Q: What does PBEsol give for the clean GaN(10-10) surface with an adsorbed Cu_2 cluster (lowest-energy geometry found, no chemical reaction with the support) (remark: the same calculation in r2SCAN+rVV10 missed its lab check; the flat form isn't level)?
A: The −E<sub>form</sub> per atom of the adsorbed cluster, relative to isolated adatoms (positive = stable) is 0.43 eV, the energy cost of splitting off one atom as an isolated adatom is 0.86 eV, the formation energy per atom relative to the bulk metal is 1.26 eV and the binding energy per atom relative to free atoms (positive = bound) is 2.82 eV.

Task: estimate the r2SCAN+rVV10 result for W_2 on single-layer MoTe<sub>2</sub> (lowest-energy geometry found, no chemical reaction with the support) (remark: this method missed its lab check; an atom lies within the surface; includes the cost of raising sunken adatoms to the surface; rests on an intact structure that is metastable against reacting with the surface).
Answer: −E<sub>form</sub> per atom of the adsorbed cluster, relative to isolated adatoms (positive = stable) -2.09 eV and energy cost of splitting off one atom as an isolated adatom -4.18 eV

Task: estimate the PBEsol result for Mo_5 on single-layer MoSe<sub>2</sub> (lowest-energy geometry found, no chemical reaction with the support) (remark: the same calculation in r2SCAN+rVV10 missed its lab check).
Answer: −E<sub>form</sub> per atom of the adsorbed cluster, relative to isolated adatoms (positive = stable) 2.92 eV, formation energy per atom relative to the bulk metal 2.93 eV and binding energy per atom relative to free atoms (positive = bound) 4.19 eV

Q: What does HSE06+D3(BJ)//r2SCAN+rVV10 give for Ru_2 on β-Si<sub>3</sub>N<sub>4</sub>(10-10) (4.5 NH<sub>2</sub> nm⁻² and 4.5 NH nm⁻²) (lowest-energy geometry found, no chemical reaction with the support) (remark: the same calculation in r2SCAN+rVV10 missed its lab check; may include a change of the surface itself; rests on an intact structure that is metastable against reacting with the surface)?
A: The −E<sub>form</sub> per atom of the adsorbed cluster, relative to isolated adatoms (positive = stable) is 0.89 eV and the energy cost of splitting off one atom as an isolated adatom is 1.78 eV.

Task: estimate the RPBE result for a 2-atom Sn cluster on Ta(110) (lowest form found, unreacted with the surface) (remark: the same calculation in r2SCAN+rVV10 missed its lab check).
Answer: −E<sub>form</sub> per atom of the adsorbed cluster, relative to isolated adatoms (positive = stable) 0.14 eV, energy cost of splitting off one atom as an isolated adatom 0.27 eV and binding energy per atom relative to free atoms (positive = bound) 3.72 eV

Q: What does PBEsol give for a 5-atom Mn cluster on single-layer hexagonal BN (lowest-energy geometry found, no chemical reaction with the support) (remark: the same calculation in r2SCAN+rVV10 missed its lab check; the program warned about an electronic state; a cluster changed between flat and heaped in this method; the flat form may be barely stable, or a saddle; its magnetic state differs between methods)?
A: The −E<sub>form</sub> per atom of the adsorbed cluster, relative to isolated adatoms (positive = stable) is 1.84 eV, the energy cost of splitting off one atom as an isolated adatom is 3.68 eV, the binding energy per atom relative to free atoms (positive = bound) is 1.92 eV and the energy to split into supported clusters of 3 and 2 atoms is 4.56 eV.

Task: estimate the RPBE result for a 4-atom Ag cluster on Ru(0001) (lowest form found, unreacted with the surface) (remark: the same calculation in r2SCAN+rVV10 missed its lab check).
Answer: −E<sub>form</sub> per atom of the adsorbed cluster, relative to isolated adatoms (positive = stable) 0.03 eV, energy cost of splitting off one atom as an isolated adatom 0.05 eV, formation energy per atom relative to the bulk metal -0.16 eV, binding energy per atom relative to free atoms (positive = bound) 2.18 eV and energy to split into supported clusters of 2 and 2 atoms 0.08 eV

Q: What does HSE06+D3(BJ)//r2SCAN+rVV10 give for Pd_4 on single-layer MoS<sub>2</sub> (lowest-energy geometry found, no chemical reaction with the support) (remark: the same calculation in r2SCAN+rVV10 missed its lab check)?
A: The −E<sub>form</sub> per atom of the adsorbed cluster, relative to isolated adatoms (positive = stable) is 0.19 eV, the binding energy per atom relative to free atoms (positive = bound) is 2.46 eV and the energy to split into supported clusters of 2 and 2 atoms is 0.53 eV.

Q: What does r2SCAN+rVV10 give for Sn_2 on clean β-Mo<sub>2</sub>N(001) (lowest-energy geometry found, no chemical reaction with the support) (remark: this method missed its lab check; the slab's magnetism may be an artefact)?
A: The −E<sub>form</sub> per atom of the adsorbed cluster, relative to isolated adatoms (positive = stable) is -0.32 eV, the energy cost of splitting off one atom as an isolated adatom is -0.63 eV and the binding energy per atom relative to free atoms (positive = bound) is 4.19 eV.

Q: What does PBEsol give for Rh cluster with 4 atoms on Pt(111) (lowest-energy geometry found, no chemical reaction with the support) (remark: the same calculation in r2SCAN+rVV10 missed its lab check)?
A: The −E<sub>form</sub> per atom of the adsorbed cluster, relative to isolated adatoms (positive = stable) is 0.66 eV, the energy cost of splitting off one atom as an isolated adatom is 0.94 eV, the formation energy per atom relative to the bulk metal is 1.22 eV, the binding energy per atom relative to free atoms (positive = bound) is 5.46 eV and the energy to split into supported clusters of 2 and 2 atoms is 1.18 eV.

Q: What does r2SCAN+rVV10 give for the clean TiC(100) surface with an adsorbed Mo_4 cluster (lowest-energy geometry found, no chemical reaction with the support) (remark: this method missed its lab check)?
A: The −E<sub>form</sub> per atom of the adsorbed cluster, relative to isolated adatoms (positive = stable) is 1.17 eV, the formation energy per atom relative to the bulk metal is 1.51 eV, the binding energy per atom relative to free atoms (positive = bound) is 4.47 eV and the energy to split into supported clusters of 2 and 2 atoms is 3.16 eV.

Task: estimate the r2SCAN+rVV10 result for Al_2/hydroxylated α-Al<sub>2</sub>O<sub>3</sub>(0001) with 15.3 μ-OH per nm² (lowest-energy geometry found, no chemical reaction with the support) (remark: this method missed its lab check).
Answer: −E<sub>form</sub> per atom of the adsorbed cluster, relative to isolated adatoms (positive = stable) 0.30 eV, energy cost of splitting off one atom as an isolated adatom 0.59 eV, formation energy per atom relative to the bulk metal 2.12 eV and binding energy per atom relative to free atoms (positive = bound) 1.61 eV

Q: What does PBEsol give for 3-atom Ir cluster on Cl-covered Si(100)-(2×1), each dimer atom bearing one Cl (lowest-energy structure found, surface reactions included) (remark: the same calculation in r2SCAN+rVV10 missed its lab check; an atom lies within the surface; may include a change of the surface itself; includes the cost of raising sunken adatoms to the surface; it reacts with the surface, and a lower structure may well be missing)?
A: The −E<sub>form</sub> per atom of the adsorbed cluster, relative to isolated adatoms (positive = stable) is 0.24 eV.

Task: estimate the PBEsol result for the Cu_5 cluster on α-cristobalite SiO<sub>2</sub>(101) (2.4 OSiMe3/nm², 2.4 OH/nm²) (lowest-energy geometry found, no chemical reaction with the support) (remark: the same calculation in r2SCAN+rVV10 missed its lab check; an atom lies within the surface; may include a change of the surface itself; includes the cost of raising sunken adatoms to the surface).
Answer: −E<sub>form</sub> per atom of the adsorbed cluster, relative to isolated adatoms (positive = stable) 1.69 eV and energy cost of splitting off one atom as an isolated adatom 1.93 eV

Task: estimate the HSE06+D3(BJ)//r2SCAN+rVV10 result for the clean AlN(10-10) surface with an adsorbed Ag_2 cluster (lowest-energy geometry found, no chemical reaction with the support) (remark: the same calculation in r2SCAN+rVV10 missed its lab check).
Answer: −E<sub>form</sub> per atom of the adsorbed cluster, relative to isolated adatoms (positive = stable) 0.61 eV, energy cost of splitting off one atom as an isolated adatom 1.21 eV and binding energy per atom relative to free atoms (positive = bound) 2.17 eV

Task: estimate the HSE06+D3(BJ)//r2SCAN+rVV10 result for a cluster of 6 Cu atoms on the bare monoclinic HfO<sub>2</sub>(-111) surface (lowest-energy geometry found, no chemical reaction with the support) (remark: the same calculation in r2SCAN+rVV10 missed its lab check).
Answer: −E<sub>form</sub> per atom of the adsorbed cluster, relative to isolated adatoms (positive = stable) 1.16 eV, binding energy per atom relative to free atoms (positive = bound) 2.45 eV and energy to split into supported clusters of 4 and 2 atoms 1.42 eV